Simulation summary

At the r2SCAN meta-GGA level, an O atom (bonded to 2 Ga and 1 Zn; 2.93 Å from the defect) at an O vacancy holding two H (charge 0; as two H on metals; the missing O was bonded to 3 Ga; nearest metals Ga at 1.8 Å, Ga at 2.0 Å, Ga at 2.4 Å, Ga at 2.8 Å and Zn at 3.2 Å) in amorphous InGaZnO_x (In/Ga/Zn molar ratio 1/4/1) (remark: such values missed their lab check; a learned potential made the glass) shows a ¹⁷O quadrupolar coupling constant C_Q of 4.33 MHz and a ηQ of 0.78.
At the PBE0-D3(BJ)//ωB97X-D3(BJ) level, the gas-phase dissociative ionization e⁻ + ZrCl3Br → ZrCl3⁺ + Br + 2 e⁻ (remark: not checked against measurements) shows a 0 K thermochemical threshold energy of 12.02 eV.
According to r²SCAN+rVV10, the etch step (*Si)2CF2 + F2(g) → (*Si)CF3 + *SiF (F2 breaking the C-Si back bond; once the site has reacted with 1 F2; C in place of the reacting Si atom) on (100) silicon with a 2×1 dimer reconstruction and every dimer atom singly F-terminated (cell area 1.18 nm²) (remark: its k-points omit Γ, so the gap may be too wide) has a pre-reaction highest occupied energy level of the slab with respect to vacuum of -6.80 eV, an E_LUMO (slab, before reaction, vs. vacuum) of -5.36 eV, a highest occupied eigenvalue of the reacted slab, referenced to the vacuum level, with no gas-phase products present of -6.82 eV and a lowest unoccupied eigenvalue of the reacted slab, referenced to the vacuum level, with no gas-phase products present of -5.22 eV.
According to CCSD(T)//ωB97X-D3(BJ), the gas-phase dissociative electron attachment e⁻ + SnMeF3 → SnMeF2⁻ + F (remark: not checked against measurements) has a 0 K thermochemical threshold energy of 2.08 eV.
At the binary-encounter-Bethe (BEB) theory on Hartree-Fock orbitals with an ωB97M-V threshold level, gaseous SnMeI3 (name: triiodo(methyl)tin) (remark: not checked against measurements) shows a total electron-impact ionization cross section at 70 eV of 21.3 Å², a total electron-impact ionization cross section at 100 eV of 19.5 Å², a total electron-impact ionization cross section at 200 eV of 14.2 Å², a total electron-impact ionization cross section at 500 eV of 7.80 Å² and a total electron-impact ionization cross section at 1000 eV of 4.60 Å².
According to r²SCAN+rVV10, a rearranged variant of OH/a-Al2O3 after 3.6 F-for-OH substitutions per nm² (1.11 nm² supercell) (remark: a rebuilt layer, which a real surface needn't reach; one patch of a glass that a learned potential made) has a no. of broken back bonds (whole cell) of 2.
At the r²SCAN+rVV10 level, (2,4-dimethylpentadienyl)(ethylcyclopentadienyl)ruthenium adsorbed on Co(0001), with a full layer of H in fcc hollows (1.19 intact molecules per nm²) shows a net charge of the adsorbed species by Bader partitioning of 0.03 e, a work function change upon adsorption of -0.81 eV and a magnitude of the net Hirshfeld spin moment on the adsorbate of 0.01 μB.
According to r²SCAN+rVV10, SiH3(NMe2) adsorbed on bare monoclinic HfO2(001) (0.95 intact molecules per nm²) (remark: not checked against measurements; the surface is metastable, as it has a lower form; at best metastable, as a reacted form is lower in r2SCAN+rVV10; a bond of the surface opens) has an adsorption energy (negative if bound) of -2.12 eV.
At the DFT (PBEsol) level, P21/c Hf0.5Zr0.5O2 with 9.38% of the cations replaced by Zn, charge-balanced by O vacancies at 4.69% site concentration (fully relaxed, single Zr15Hf14Zn3O61 SQS) (remark: not checked against measurements) shows an E − E_Pca2_1 of -46.5 meV per formula unit.
According to B2GP-PLYP-D3(BJ)//ωB97X-D3(BJ), the gas-phase dissociative electron attachment e⁻ + HfCl3(dmp) → HfCl3 + dmp⁻ (dmp: 3-dimethylaminopropyl) (remark: not checked against measurements) has a 0 K thermochemical threshold energy of 4.34 eV.
At the HISS level, interstitial Hf near the monoclinic HfO2(001)/amorphous SiO2 interface (1.1 Å into the amorphous SiO2 from interface 2, bonded to 5 O at charge +4, bonded to 6 O at charge -2, Fermi level at the VBM of monoclinic HfO2, against hcp Hf) (remark: one site in one model; includes a wider rearrangement of the stack; the defect moves or rebonds away from this site; a hybrid's energy for a metal is a doubtful reference; not checked against measurements) shows a ΔEf, charge state +3 of -12.82 eV, a ΔEf, charge state +2 of -9.72 eV, a ΔEf, charge state +1 of -4.42 eV, a ΔEf, charge state 0 of -0.07 eV, a ΔEf, charge state -1 of 6.44 eV and a ΔEf, charge state -2 of 12.70 eV.
According to r²SCAN+rVV10, the reaction MoCl5 → MoCl4* + Cl* at a full inhibitor layer of 1-hexyne (bound by BuCCH → C6H9* + ½ H2; 5.6 per nm²) on bare TiN(100) (1.78 nm² cell) (remark: not checked against measurements; the inhibitors move aside, over an unknown barrier; the top may be a constrained point on the way into the layer) has a TS energy relative to separated reactants of -0.43 eV and a ΔETS, inhibited minus uninhibited surface, each at its best site of 5.20 eV.
According to r²SCAN+rVV10 on rescaled rev-vdW-DF2 geometries, interstitial carbon just below the aluminum-terminated (001) surface of θ-phase CuAl2 (energetically most favourable site up to 2.15 Å into the slab, at 1.4 C atoms per square nanometre) (remark: the same calculation in rev-vdW-DF2 missed its lab check on pure metals) has a carbon absorption energy from CH4 gas with release of 2 H2 to the gas phase (positive = endothermic) of 2.80 eV and a ΔE relative to on-surface C of 0.62 eV.
According to r²SCAN+rVV10, the reaction O-[C3H9Si]* + SiH2(NEt2)2 → O-SiH2(NEt2)* + [C3H9Si]NEt2 (SiH2(NEt2)2 = bis(diethylamino)silane) at a full inhibitor layer of (dimethylamino)trimethylsilane (bound by SiMe3(NMe2) + H* → SiC3H9* + C2H7N; 0.7 per nm²) on amorphous SiO2 with a methylated surface, used as a model of SiOCH, having 2.8 Si-CH3 and 1.4 OH per square nanometer (surface cell area 1.45 nm²) (remark: an unconfirmed saddle; one patch of a glass that a learned potential made; the slab may have a lower form) has a QTAIM charge of the reacting O atom at the transition state of -1.68 e and a QTAIM charge of the reacting N atom at the transition state of -1.49 e.
At the DFT-LDA level, a bilayer of H-WSTe (S-W-Te from the bottom) on MoSe2 sliding from AbA BcB to AbA CaC stacking (stacking sequence read from the bottom up, capital letters denote anions, lattice-matched by strain) (remark: not checked against measurements) shows a unit cell length a of 3.272 Å, a change in the electrostatic potential step (top vacuum minus bottom vacuum) of 187.8 mV, a switchable 2D polarization (half the absolute change in out-of-plane dipole moment per unit area) of 0.832 pC/m, a sliding barrier (out of AbA BcB stacking) of 25.79 meV per unit cell, a sliding barrier per area (out of AbA BcB stacking) of 2.782 meV/Å² and a sliding barrier Eb from the AbA CaC state of 16.45 meV per unit cell.
According to harmonic transition-state theory on optB88-vdW//rev-vdW-DF2, Rh(cyclo[C(CHCH3)CHCHCHCH])(chd)* dissociation on Rh(111) (forming Rh(chd)* + cyclo[C(CHCH3)CHCHCHCH]*) (chd: 1,3-cyclohexadiene) (remark: the same calculation in rev-vdW-DF2 missed its lab check on barriers; the barrier may be far too high, as the path may not begin at the reactant's lowest pose; the saddle is mainly another motion than the bond's breaking) has a log10(k1/s⁻¹), forward step, T = 200 °C of 5.5, a log10(k1/s⁻¹), forward step, T = 300 °C of 6.8, a log10(k1/s⁻¹), forward step, T = 400 °C of 7.7 and a log10 of the reverse rate constant in s⁻¹ at 300 °C, per site at unit coverages of 2.4.